Relaxed structures from a DFT study of the recoil ejection of N from the surface of initially bare Cu(111), then modified (added N: 9.1 per nm²)

They can include metastable forms, forms that only their symmetry keeps from distorting, and reference structures, such as a clean host or a free molecule. Many lattices were held, and may come from another functional. Learned potentials proposed many of the starting structures, and made any amorphous part.

A slab (60 Cu and 6 N atoms), relaxed in r2SCAN with the first 24 atoms held:
66
Lattice="8.7209 0 0 -4.3605 7.5525 0 0 0 25.1" pbc="T T F"
Cu 2.907 0 2
Cu 7.267 0 2
Cu 0.727 1.259 2
Cu 5.087 1.259 2
Cu -1.454 2.518 2
Cu 2.907 2.518 2
Cu 0.727 3.776 2
Cu 5.087 3.776 2
Cu -1.454 5.035 2
Cu 2.907 5.035 2
Cu -3.634 6.294 2
Cu 0.727 6.294 2
Cu 1.454 0 4.056
Cu 5.814 0 4.056
Cu -0.727 1.259 4.056
Cu 3.634 1.259 4.056
Cu 1.453 2.518 4.056
Cu 5.814 2.518 4.056
Cu -0.727 3.776 4.056
Cu 3.634 3.776 4.056
Cu -2.907 5.035 4.056
Cu 1.453 5.035 4.056
Cu -0.727 6.294 4.056
Cu 3.634 6.294 4.056
Cu 2.181 1.247 6.094
Cu 6.54 1.253 6.095
Cu -0.008 2.505 6.097
Cu 2.171 3.768 6.098
Cu 4.359 5.013 6.098
Cu -2.177 6.277 6.095
Cu 2.172 6.278 6.095
Cu -0.003 7.55 6.096
Cu 4.351 7.549 6.118
Cu 4.357 2.508 6.165
Cu 6.529 3.779 6.156
Cu -0.008 5.03 6.167
Cu 2.946 4.986 8.138
Cu 5.093 6.257 8.118
Cu -1.456 7.482 8.13
Cu 0.691 1.197 8.166
Cu 5.062 1.257 8.184
Cu 2.943 2.452 8.183
Cu 7.257 2.52 8.152
Cu 0.725 3.788 8.18
Cu 0.744 6.229 8.18
Cu 2.948 7.543 8.17
Cu 5.093 3.764 8.282
Cu -1.464 5.014 8.285
N 1.425 2.485 9.528
N 1.478 7.542 9.537
Cu 2.028 0.872 10.278
Cu 6.309 1.628 10.342
Cu -0.217 2.906 10.346
Cu 2.581 6.221 10.282
Cu 2.57 3.71 10.351
Cu -0.161 7.17 10.353
Cu 5.157 6.142 10.544
Cu 5.105 3.746 11.079
Cu -1.459 5.003 11.078
N 3.637 4.955 11.211
N -1.776 6.879 11.217
N 6.905 3.13 11.346
Cu 7.67 1.799 12.438
Cu 1.401 0.014 12.518
Cu 3.627 6.308 12.531
N 8.474 0.378 13.145
